PBEsol+D3(BJ) run on Mg₂CdZnO₄ (P3m1) finished: calculated lowest direct band-gap energy E_dir = 0.903 eV